{"compound": "Ra2Ag5CmS6", "space_group": "C2/m", "method": "r2SCAN shifted to the HSE06 gap", "refractive index at long wavelengths": 2.51, "electronic permittivity": 6.32, "refractive index at 589 nm": 2.72, "birefringence at long wavelengths": 0.086, "birefringence at 589 nm": 0.098, "onset of direct absorption at 1 per μm [eV]": 2.49}
{"compound": "Cd2PtO4", "space_group": "#55", "method": "DFT-r2SCAN", "formation energy [eV/atom]": -1.1}
{"compound": "HgTi2Br6", "space_group": "C2/m", "method": "r2SCAN+U+rVV10", "formation energy [eV/atom]": -1.2}
{"compound": "Nb2NiTe6", "space_group": "#12", "method": "r2SCAN+rVV10", "permittivity at 633 nm (ε1)": 7.5, "permittivity at 633 nm (ε2)": 14}
{"compound": "C6H5IN2O2", "space_group": "P-1", "method": "r2SCAN+rVV10", "distance to the next valence band [eV]": 0.09}
{"compound": "La6Ge2PTe3", "space_group": "#12", "method": "r2SCAN+rVV10", "field gradient Vzz (Ge) [×10²¹ V/m²]": 1.18, "field gradient's asymmetry (Ge)": 0.29, "quadrupole coupling size (Ge) [MHz]": 5.60, "highest NQR line (Ge) [MHz]": 0.927, "field gradient Vzz (P) [×10²¹ V/m²]": -0.56, "field gradient's asymmetry (P)": 0.89}
{"compound": "CuPt2RhO6", "space_group": "#65", "method": "DFT-r2SCAN", "shear modulus [GPa]": 46.8, "Young's modulus [GPa]": 131, "Poisson ratio": 0.40, "density [g/cm³]": 9.77, "hydrostatic bulk modulus [GPa]": 210, "universal anisotropy index": 15}
{"compound": "ScNiGa2", "space_group": "#63", "method": "DFT-r2SCAN", "resistivity times mean free path along worst axis [×10⁻¹⁶ Ω m²]": 21.1}
{"compound": "Y8InAl2", "space_group": "#71", "method": "DFT-r2SCAN", "nearest neighbours (Y–Al) [Å]": 3.12, "nearest neighbours (Y–Y) [Å]": 3.24, "nearest neighbours (Y–In) [Å]": 3.35}
{"compound": "FrRb(O2)2", "space_group": "#12", "method": "DFT-HSE06", "theoretical band gap [eV]": 2.1}
{"compound": "Sr3Ag2In", "space_group": "P4/mmm", "method": "DFT-r2SCAN", "states at the Fermi level per eV per atom of its element (Sr 4d)": 0.69, "states at the Fermi level per eV per atom of its element (Ag 4d)": 0.023, "states at the Fermi level per eV per atom of its element (In 5s)": 0.039, "states at the Fermi level per eV per atom of its element (In 5p)": 0.69}
{"compound": "Cu2MnF8", "space_group": "#121", "method": "r2SCAN+U", "hole mass (in the ab plane) [m_e]": 1.2}
{"compound": "SrMgPd2Ga2", "space_group": "#164", "method": "DFT-r2SCAN", "mean Bader basin volume (Sr) [Å³]": 20.5, "mean Bader basin volume (Mg) [Å³]": 5.9, "mean Bader basin volume (Pd) [Å³]": 26.7, "mean Bader basin volume (Ga) [Å³]": 21.4}
{"compound": "Ba2Pd3Si5", "space_group": "#72", "method": "DFT-r2SCAN", "electrons per atom (filled shells, Ba 5p)": 5.9, "band centre from the Fermi level (filled shells, Ba 5p) [eV]": -13.09, "electrons per atom (filled shells, Pd 4d)": 9.3, "band centre from the Fermi level (filled shells, Pd 4d) [eV]": -3.64, "electrons per atom (filled shells, Si 3p)": 3.0, "band centre from the Fermi level (filled shells, Si 3p) [eV]": -3.26}
{"compound": "Y3Pd2Sn4", "space_group": "C2/m", "method": "DFT-r2SCAN", "mean Bader basin volume (Y) [Å³]": 16.9, "mean Bader basin volume (Pd) [Å³]": 23.9, "mean Bader basin volume (Sn) [Å³]": 29.3}
{"compound": "BaZn6Ga12", "space_group": "#166", "method": "DFT-r2SCAN", "states at the Fermi level [per eV per atom]": 0.32}
{"compound": "PbTiWO6", "space_group": "#163", "method": "DFT-r2SCAN", "electrons per atom (filled shells, W 5d)": 3.0, "band centre from the valence band top (filled shells, W 5d) [eV]": -5.45, "electrons per atom (filled shells, O 2p)": 4.9, "band centre from the valence band top (filled shells, O 2p) [eV]": -3.53}
{"compound": "ErBO3", "space_group": "#15", "method": "DFT-r2SCAN", "mean electron effective mass [m_e]": 1.50}
{"compound": "ZrAlSb2", "space_group": "Amm2", "method": "DFT-r2SCAN", "remark": "metallic, and in good metals electrons carry most of the heat", "electronic thermal conductivity by Wiedemann Franz at 300 K [W/(m K)]": 35, "bulk over shear modulus": 1.63, "longitudinal sound speed [km/s]": 4.77, "transverse sound speed [km/s]": 2.77, "mean sound speed [km/s]": 3.08, "Debye temperature [K]": 322, "minimum lattice thermal conductivity [W/(m K)]": 0.71}
{"compound": "K5TcO4Cl2", "space_group": "#38", "method": "DFT-r2SCAN", "mean Bader basin volume (K) [Å³]": 20.8, "mean Bader basin volume (Tc) [Å³]": 14.0, "mean Bader basin volume (O) [Å³]": 20.2, "mean Bader basin volume (Cl) [Å³]": 34.7}
{"compound": "FeRu4ZnGa2", "space_group": "#123", "method": "DFT-r2SCAN", "mean Bader basin volume (Fe) [Å³]": 10.0, "mean Bader basin volume (Ru) [Å³]": 16.0, "mean Bader basin volume (Zn) [Å³]": 10.3, "mean Bader basin volume (Ga) [Å³]": 11.0}
{"compound": "Na2CS3", "space_group": "#15", "method": "r2SCAN+SOC", "valence spin splitting [meV]": 0.00, "valence spin splitting coefficient α [eV Å]": 0.00, "conduction spin splitting [meV]": 0.00, "conduction spin splitting coefficient α [eV Å]": 0.00}
{"compound": "Ba3MoN3", "space_group": "#176", "method": "r2SCAN+rVV10", "bulk modulus [GPa]": 46}
{"compound": "Mg4Ag2Ga5", "space_group": "#10", "method": "DFT-r2SCAN", "formation energy [eV/atom]": -0.1}
{"compound": "Sr3CoTi2O9", "space_group": "P-3m1", "method": "r2SCAN+U", "mean spins with what they induce (Co) [μB]": 1}
{"compound": "Yb2O2(SO4)", "space_group": "#15", "method": "DFT-r2SCAN", "sizes of spin moments (with spin-orbit coupling, Yb) [μB]": 0.85, "net spin moment (with spin-orbit coupling) [μB per formula unit]": 1.83}
{"compound": "HfVCu2Ge4", "space_group": "#99", "method": "DFT-r2SCAN", "mean Bader basin volume (Hf) [Å³]": 13.8, "mean Bader basin volume (V) [Å³]": 11.0, "mean Bader basin volume (Cu) [Å³]": 12.4, "mean Bader basin volume (Ge) [Å³]": 17.7}
{"compound": "ScPdGa4", "space_group": "#63", "method": "DFT-r2SCAN", "nearest neighbours (Pd–Ga) [Å]": 2.47, "nearest neighbours (Ga–Ga) [Å]": 2.62, "nearest neighbours (Sc–Ga) [Å]": 2.74}
{"compound": "K3Ca2USe6", "space_group": "#12", "method": "r2SCAN+rVV10", "mean electron effective mass [m_e]": 6.70}
{"compound": "Sc4IrAl3", "space_group": "#47", "method": "DFT-r2SCAN", "shear modulus [GPa]": 51.4, "Young's modulus [GPa]": 131, "Poisson ratio": 0.28, "density [g/cm³]": 5.10, "hydrostatic bulk modulus [GPa]": 97.7, "universal anisotropy index": 4.3}
{"compound": "MgAl7", "space_group": "#225", "method": "DFT-r2SCAN", "elastic constant (C11) [GPa]": 139, "elastic constant (C12) [GPa]": 56.1, "elastic constant (C44) [GPa]": 51.0}
{"compound": "C8H12N2O6", "space_group": "#14", "method": "r2SCAN+rVV10 shifted to the HSE06 gap", "onset of direct absorption at 1 per μm [eV]": 4.04, "theoretical onset above band gap [eV]": 0.00, "onset of direct absorption at 10 per μm [eV]": 4.06, "direct absorption at 589 nm [per μm]": 0.00, "efficiency of an ideal solar cell 0.5 μm thick by direct absorption [%]": 0.0}